crystal; symmetry; case; functional; remark; result
hexagonal W₃Te₂Se₄; P6̄m2; -; r²SCAN with spin–orbit coupling; The undoped crystal's own electrons and holes change the coefficient by 10 μV/K or more up to 10¹⁸ per cm³ at 600 K and up to 10¹⁹ at 900 K, and the second set's often at heavier doping and lower temperature too. Those values, of which some even have their sign reversed, hang on the gap, and on giving electrons and holes the same relaxation time. r2SCAN usually makes a gap too narrow. HSE06 gives these bands a gap of 0.77 eV; "undoped electrical conductivity over relaxation time along the a axis at 300 K 0.00011 ×10¹⁸ per Ω m s; undoped electrical conductivity over relaxation time along the a axis at 600 K 0.048 ×10¹⁸ per Ω m s; undoped electrical conductivity over relaxation time along the a axis at 900 K 0.46 ×10¹⁸ per Ω m s"
monoclinic Tl₂MoO₄; C2; -; r²SCAN; -; "powder SHG coefficient 2.73 pm/V; max. d_SHG (all polarizations parallel) 4.25 pm/V; Miller δ 0.079 pm/V"
orthorhombic Rb₂S₂; Immm; -; r²SCAN+rVV10 and r²SCAN; -; "electron Fröhlich coupling constant 3.02; electron-polaron binding energy Eb 69 meV; effective mass of the electron polaron 1.3 m₀; hole polaron coupling constant (Froehlich alpha) 5.23; hole polaron binding energy 124 meV; hole polaron effective mass 10 m₀"
orthorhombic Mn₂(HPO₃)F₂; Pnma; -; r²SCAN+U; -; "Mn RMS displacement per axis at 298 K 0.090 angstrom; H RMS displacement per axis at 298 K 0.159 angstrom; P RMS displacement per axis at 298 K 0.083 angstrom; O RMS displacement per axis at 298 K 0.104 angstrom; F RMS displacement per axis at 298 K 0.113 angstrom"
triclinic Ba₂YGaS₅; P1̄; conduction electrons; r²SCAN with spin–orbit coupling; -; "(S²σ/τ)_max at T = 300 K 3.8 ×10¹⁰ W/(m K² s); (S²σ/τ)_max at T = 600 K 10 ×10¹⁰ W/(m K² s); (S²σ/τ)_max at T = 900 K 17 ×10¹⁰ W/(m K² s)"
GeO2N; Pm; -; r²SCAN+rVV10 and r²SCAN; -; "stiffness matrix element C11 36.9 GPa; stiffness matrix element C12 4.0 GPa; stiffness matrix element C13 9.3 GPa; stiffness matrix element C22 237 GPa; stiffness matrix element C23 7.3 GPa; stiffness matrix element C33 16.5 GPa"
monoclinic Ag₂BiScSe₄; P2/m; conduction electrons; r²SCAN with spin–orbit coupling; The undoped crystal's own electrons and holes change the coefficient by 10 μV/K or more up to 10¹⁸ per cm³ at 600 K and up to 10¹⁹ at 900 K, and the second set's often at heavier doping and lower temperature too. Those values hang on the gap, and on giving electrons and holes the same relaxation time. r2SCAN usually makes a gap too narrow. HSE06 gives these bands a gap of 0.70 eV; "Seebeck coefficient S at T = 600 K and doping concentration 1e+18 cm⁻³ -520 uV/K; Seebeck coefficient S at T = 600 K and doping concentration 1e+19 cm⁻³ -396 uV/K; Seebeck coefficient S at T = 600 K and doping concentration 1e+20 cm⁻³ -224 uV/K; Seebeck coefficient S at T = 600 K and doping concentration 1e+21 cm⁻³ -79 uV/K"
monoclinic BaSn₃S₆; P2₁/m; -; r²SCAN+rVV10; -; "Ba RMS displacement per axis at 298 K 0.106 angstrom; Sn RMS displacement per axis at 298 K 0.117 angstrom; S RMS displacement per axis at 298 K 0.111 angstrom"